Calculated properties

According to DFT-HSE06, stannite Cu2ZnSiTe4 (temperature: 300) has a largest principal value of the lattice thermal conductivity tensor at 300 K (HSE06, phonon BTE) of 7.75 W/m·K, a κ_L,avg (300 K, isotopically pure, BTE, HSE06) of 7.37 W/m·K, a 4ph share of the total scattering rate of heat-carrying phonons at 300 K (HSE06 phonon BTE) of 15.1 %, a phonon mean-free-path at a normalised accumulated thermal conductivity of 0.5 at 300 K (Peierls–Boltzmann equation, HSE06) of 127.0 nm, an a-axis lattice thermal conductivity at 300 K (BTE, HSE06) of 7.75 W/m·K and a κ_L along b at 300 K (BTE, HSE06) of 7.75 W/m·K.

At the DFT-HSE06 level, beta-silver aluminium oxide shows a largest principal value of the lattice thermal conductivity tensor at 300 K (HSE06, phonon BTE) of 2.35 W/m·K.

At the DFT-HSE06 level, orthorhombic In4AsP3 in Amm2, no. 38 shows a largest principal value of the lattice thermal conductivity tensor at 300 K (HSE06, phonon BTE) of 43.62 W/m·K.

According to DFT-HSE06, stannite CuZn2InS4 (temperature: 300) has a largest principal value of the lattice thermal conductivity tensor at 300 K (HSE06, phonon BTE) of 13.64 W/m·K, a κ_L,avg (300 K, isotopically pure, BTE, HSE06) of 13.62 W/m·K, a 4ph share of the total scattering rate of heat-carrying phonons at 300 K (HSE06 phonon BTE) of 17.0 %, a phonon mean-free-path at a normalised accumulated thermal conductivity of 0.5 at 300 K (Peierls–Boltzmann equation, HSE06) of 267.7 nm, an a-axis lattice thermal conductivity at 300 K (BTE, HSE06) of 13.38 W/m·K and a κ_L along b at 300 K (BTE, HSE06) of 13.38 W/m·K.

According to DFT-HSE06, monoclinic GaAl2P3 in Cc, no. 9 has a largest principal value of the lattice thermal conductivity tensor at 300 K (HSE06, phonon BTE) of 42.78 W/m·K.

According to DFT-HSE06, orthorhombic Y3CoO6 in Cmc21, no. 36 (temperature: 300) (remark: without scattering by spins) has a largest principal value of the lattice thermal conductivity tensor at 300 K (HSE06, phonon BTE) of 5.07 W/m·K, a κ_L,avg (300 K, isotopically pure, BTE, HSE06) of 3.72 W/m·K, an a-axis lattice thermal conductivity at 300 K (BTE, HSE06) of 3.40 W/m·K, a κ_L along b at 300 K (BTE, HSE06) of 2.69 W/m·K and a lattice part of the thermal conductivity parallel to c at 300 K (Boltzmann transport theory, HSE06 hybrid DFT) of 5.07 W/m·K.

According to DFT-HSE06, hexagonal BaGa(BO3)F2 in P63/m, no. 176 has a largest principal value of the lattice thermal conductivity tensor at 300 K (HSE06, phonon BTE) of 1.62 W/m·K.

At the DFT-HSE06 level, orthorhombic ZnAlON in Pmc21, no. 26 (temperature: 300) shows a largest principal value of the lattice thermal conductivity tensor at 300 K (HSE06, phonon BTE) of 30.04 W/m·K, a κ_L,avg (300 K, isotopically pure, BTE, HSE06) of 27.61 W/m·K, a 4ph share of the total scattering rate of heat-carrying phonons at 300 K (HSE06 phonon BTE) of 7.5 %, a phonon mean-free-path at a normalised accumulated thermal conductivity of 0.5 at 300 K (Peierls–Boltzmann equation, HSE06) of 179.5 nm, an a-axis lattice thermal conductivity at 300 K (BTE, HSE06) of 30.04 W/m·K and a κ_L along b at 300 K (BTE, HSE06) of 23.12 W/m·K.

According to DFT-HSE06, Cu2CdSiTe2S2 in C2 has a largest principal value of the lattice thermal conductivity tensor at 300 K (HSE06, phonon BTE) of 3.64 W/m·K.

At the DFT-HSE06 level, AgGa5Se8 in P-42m shows a largest principal value of the lattice thermal conductivity tensor at 300 K (HSE06, phonon BTE) of 4.10 W/m·K.

At the DFT-HSE06 level, zinc-blende ZnS in F-43m, no. 216 shows a largest principal value of the lattice thermal conductivity tensor at 300 K (HSE06, phonon BTE) of 35.36 W/m·K.

According to DFT-HSE06, rhombohedral CaHgO2 in R-3m, no. 166 (temperature: 300) has a largest principal value of the lattice thermal conductivity tensor at 300 K (HSE06, phonon BTE) of 18.42 W/m·K, a κ_L,avg (300 K, isotopically pure, BTE, HSE06) of 14.10 W/m·K, a 4ph share of the total scattering rate of heat-carrying phonons at 300 K (HSE06 phonon BTE) of 5.8 %, a phonon mean-free-path at a normalised accumulated thermal conductivity of 0.5 at 300 K (Peierls–Boltzmann equation, HSE06) of 49.8 nm, an a-axis lattice thermal conductivity at 300 K (BTE, HSE06) of 11.66 W/m·K and a κ_L along b at 300 K (BTE, HSE06) of 11.66 W/m·K.

According to DFT-HSE06, orthorhombic AgMg2AlS4 in Pmn21, no. 31 (temperature: 300) has a largest principal value of the lattice thermal conductivity tensor at 300 K (HSE06, phonon BTE) of 3.14 W/m·K, a κ_L,avg (300 K, isotopically pure, BTE, HSE06) of 3.01 W/m·K, a 4ph share of the total scattering rate of heat-carrying phonons at 300 K (HSE06 phonon BTE) of 18.1 %, a phonon mean-free-path at a normalised accumulated thermal conductivity of 0.5 at 300 K (Peierls–Boltzmann equation, HSE06) of 108.9 nm, an a-axis lattice thermal conductivity at 300 K (BTE, HSE06) of 3.13 W/m·K and a κ_L along b at 300 K (BTE, HSE06) of 2.67 W/m·K.

According to DFT-HSE06, monoclinic KAgZrTe3 in P21/m, no. 11 has a largest principal value of the lattice thermal conductivity tensor at 300 K (HSE06, phonon BTE) of 1.50 W/m·K and a HSE06 gain in phonon thermal conductivity at 300 K on removing isotope scattering of 0.42 %.

According to DFT-HSE06, chalcopyrite silver gallium ditelluride (temperature: 300) has a largest principal value of the lattice thermal conductivity tensor at 300 K (HSE06, phonon BTE) of 2.08 W/m·K, a κ_L,avg (300 K, isotopically pure, BTE, HSE06) of 2.09 W/m·K, a 4ph share of the total scattering rate of heat-carrying phonons at 300 K (HSE06 phonon BTE) of 21.8 %, a phonon mean-free-path at a normalised accumulated thermal conductivity of 0.5 at 300 K (Peierls–Boltzmann equation, HSE06) of 100.5 nm, an a-axis lattice thermal conductivity at 300 K (BTE, HSE06) of 2.08 W/m·K and a κ_L along b at 300 K (BTE, HSE06) of 2.08 W/m·K. Experiment gives it a thermal conductivity of 1 W/(m K) (chalcopyrite, 300 K).

At the HSE06+D3 level, monoclinic BiScS3 in P21/m, no. 11 (temperature: 300) shows a largest principal value of the lattice thermal conductivity tensor at 300 K (HSE06, phonon BTE) of 8.01 W/m·K, a κ_L,avg (300 K, isotopically pure, BTE, HSE06) of 5.26 W/m·K, a 4ph share of the total scattering rate of heat-carrying phonons at 300 K (HSE06 phonon BTE) of 3.9 %, a phonon mean-free-path at a normalised accumulated thermal conductivity of 0.5 at 300 K (Peierls–Boltzmann equation, HSE06) of 88.9 nm, an a-axis lattice thermal conductivity at 300 K (BTE, HSE06) of 5.94 W/m·K and a κ_L along b at 300 K (BTE, HSE06) of 8.01 W/m·K.

According to DFT-HSE06, monoclinic CaWN3 in C2/m, no. 12 has a largest principal value of the lattice thermal conductivity tensor at 300 K (HSE06, phonon BTE) of 7.04 W/m·K.

At the DFT-HSE06 level, SmAlO3 in Pnma shows a largest principal value of the lattice thermal conductivity tensor at 300 K (HSE06, phonon BTE) of 10.22 W/m·K.

According to HSE06+D3, α-gallium germanium telluride (temperature: 300) has a largest principal value of the lattice thermal conductivity tensor at 300 K (HSE06, phonon BTE) of 19.07 W/m·K, a κ_L,avg (300 K, isotopically pure, BTE, HSE06) of 14.81 W/m·K, a 4ph share of the total scattering rate of heat-carrying phonons at 300 K (HSE06 phonon BTE) of 9.0 %, a phonon mean-free-path at a normalised accumulated thermal conductivity of 0.5 at 300 K (Peierls–Boltzmann equation, HSE06) of 90.6 nm, an a-axis lattice thermal conductivity at 300 K (BTE, HSE06) of 19.07 W/m·K and a κ_L along b at 300 K (BTE, HSE06) of 19.07 W/m·K.

According to DFT-HSE06, rhombohedral Y3ScO6 in R-3, no. 148 has a largest principal value of the lattice thermal conductivity tensor at 300 K (HSE06, phonon BTE) of 12.59 W/m·K.

According to DFT-HSE06, hexagonal Na8SnO6 in P63cm, no. 185 (temperature: 300) has a largest principal value of the lattice thermal conductivity tensor at 300 K (HSE06, phonon BTE) of 2.95 W/m·K, a κ_L,avg (300 K, isotopically pure, BTE, HSE06) of 2.92 W/m·K, a 4ph share of the total scattering rate of heat-carrying phonons at 300 K (HSE06 phonon BTE) of 6.9 %, a phonon mean-free-path at a normalised accumulated thermal conductivity of 0.5 at 300 K (Peierls–Boltzmann equation, HSE06) of 32.9 nm, an a-axis lattice thermal conductivity at 300 K (BTE, HSE06) of 2.95 W/m·K and a κ_L along b at 300 K (BTE, HSE06) of 2.95 W/m·K.

According to DFT-HSE06, CuPt-ordered GaAlAs2 has a largest principal value of the lattice thermal conductivity tensor at 300 K (HSE06, phonon BTE) of 46.56 W/m·K and a HSE06 gain in phonon thermal conductivity at 300 K on removing isotope scattering of 1.89 %.

At the DFT-HSE06 level, orthorhombic Na3AlP2 in Ibam, no. 72 shows a largest principal value of the lattice thermal conductivity tensor at 300 K (HSE06, phonon BTE) of 1.76 W/m·K.

At the DFT-HSE06 level, monoclinic Sr2LuPaO6 in P21/c, no. 14 shows a largest principal value of the lattice thermal conductivity tensor at 300 K (HSE06, phonon BTE) of 3.64 W/m·K.

According to DFT-HSE06, laihunite (Fe3Si2O8) (temperature: 300) (remark: without scattering by spins) has a largest principal value of the lattice thermal conductivity tensor at 300 K (HSE06, phonon BTE) of 6.75 W/m·K, a κ_L,avg (300 K, isotopically pure, BTE, HSE06) of 6.10 W/m·K, an a-axis lattice thermal conductivity at 300 K (BTE, HSE06) of 5.80 W/m·K, a κ_L along b at 300 K (BTE, HSE06) of 6.75 W/m·K and a lattice part of the thermal conductivity parallel to c at 300 K (Boltzmann transport theory, HSE06 hybrid DFT) of 5.74 W/m·K.

According to DFT-HSE06, SrTa2O6 in Pnma (temperature: 300) has a largest principal value of the lattice thermal conductivity tensor at 300 K (HSE06, phonon BTE) of 7.44 W/m·K, a κ_L,avg (300 K, isotopically pure, BTE, HSE06) of 4.88 W/m·K, a 4ph share of the total scattering rate of heat-carrying phonons at 300 K (HSE06 phonon BTE) of 5.6 %, a phonon mean-free-path at a normalised accumulated thermal conductivity of 0.5 at 300 K (Peierls–Boltzmann equation, HSE06) of 16.4 nm, an a-axis lattice thermal conductivity at 300 K (BTE, HSE06) of 3.93 W/m·K and a κ_L along b at 300 K (BTE, HSE06) of 7.44 W/m·K.

At the DFT-HSE06 level, tetragonal BeAl2SiN4 in I-42m, no. 121 shows a largest principal value of the lattice thermal conductivity tensor at 300 K (HSE06, phonon BTE) of 126.62 W/m·K.

According to DFT-HSE06, AgZn2GaSe4 in I-42m has a largest principal value of the lattice thermal conductivity tensor at 300 K (HSE06, phonon BTE) of 3.66 W/m·K.

According to DFT-HSE06, trigonal TlTaTeO6 in P312, no. 149 has a largest principal value of the lattice thermal conductivity tensor at 300 K (HSE06, phonon BTE) of 3.55 W/m·K.

According to HSE06+D3, trigonal MoTeSe in P-3m1, no. 164 (temperature: 300) has a largest principal value of the lattice thermal conductivity tensor at 300 K (HSE06, phonon BTE) of 33.68 W/m·K, a κ_L,avg (300 K, isotopically pure, BTE, HSE06) of 26.07 W/m·K, a 4ph share of the total scattering rate of heat-carrying phonons at 300 K (HSE06 phonon BTE) of 1.9 %, a phonon mean-free-path at a normalised accumulated thermal conductivity of 0.5 at 300 K (Peierls–Boltzmann equation, HSE06) of 108.0 nm, an a-axis lattice thermal conductivity at 300 K (BTE, HSE06) of 33.68 W/m·K and a κ_L along b at 300 K (BTE, HSE06) of 33.68 W/m·K.

According to DFT-HSE06, BaHgO2 in R-3m has a largest principal value of the lattice thermal conductivity tensor at 300 K (HSE06, phonon BTE) of 9.89 W/m·K.

According to DFT-HSE06, tetragonal In2MoO6 in P42/mnm, no. 136 has a largest principal value of the lattice thermal conductivity tensor at 300 K (HSE06, phonon BTE) of 6.02 W/m·K.